Simulation summary

According to PET-OMat-S (machine-learned potential), hexagonal LaCuSb [P63/mmc] (remark: without LO-TO splitting) has a top optical phonon of 208 cm⁻¹.
At the DFT (PBEsol) level, orthorhombic PbSi7C2Ge6 [Imm2] (+0.8% strain applied along the [001] axis) (remark: without LO-TO splitting) shows a top optical phonon of 621 cm⁻¹.
At the HSE12s level, cubic perovskite BaMoO3 [Pm-3m] (-0.5% uniaxial strain along [001]) (remark: without LO-TO splitting) shows a top optical phonon of 564 cm⁻¹.
At the DFT (r2SCAN) level, orthorhombic BaCu4As2 [Cmmm] (under 10 GPa) (remark: without LO-TO splitting) shows a top optical phonon of 285 cm⁻¹.
According to HSE06+D3(BJ), MgAu2F8 [C2/m] (-4.5% biaxial strain in the (001) plane, other dimensions held) (remark: without LO-TO splitting) has a top optical phonon of 692 cm⁻¹.
At the DFT (PBEsol) level, tetragonal Fr2KInH2F4 [I4/mmm] (remark: without LO-TO splitting) shows a top optical phonon of 1668 cm⁻¹.
According to DFT (PBEsol), ScBiO3 [Cc] (+1.5% biaxial strain in the (100) plane) (remark: without LO-TO splitting) has a top optical phonon of 641 cm⁻¹.
At the DFT (r2SCAN) level, MgZn3S4 [Pmm2] (remark: without LO-TO splitting) shows a top optical phonon of 375 cm⁻¹.
At the HISS level, L21 TiCu2Al (+3% strain applied along the [110] axis) (remark: without LO-TO splitting) shows a top optical phonon of 315 cm⁻¹.
At the PET-MAD-S 1.6 (machine-learned potential) level, rock-salt tantalum carbide [Fm-3m] (remark: without LO-TO splitting) shows a top optical phonon of 516 cm⁻¹.
According to SevenNet-0 (machine-learned potential), orthorhombic NbAuLi [Cmme] (in the NbAuAg lattice) (remark: doubtful: it relaxed to a cell whose proportions differ from the given one's by over 8%; without LO-TO splitting) has a top optical phonon of 357 cm⁻¹.
According to hybrid DFT (HSE06), InGa3N4 [Pmm2] (remark: without LO-TO splitting) has a top optical phonon of 696 cm⁻¹.
At the DFT (PBEsol) level, Ba2RuCuN [P4/mmm] (remark: without LO-TO splitting) shows a top optical phonon of 731 cm⁻¹.
At the rVV10 level, monoclinic MoTiSe2Te2 [P2/m] (remark: without LO-TO splitting) shows a top optical phonon of 278 cm⁻¹.
At the DFT (PBEsol) level, rhombohedral Na3HgF6 [R3] (under 8 GPa) (remark: without LO-TO splitting) shows a top optical phonon of 452 cm⁻¹.
At the LC-ωPBE level, pirquitasite (silver zinc tin sulfide) [I-4] (under 4 GPa) (remark: without LO-TO splitting) shows a top optical phonon of 406 cm⁻¹.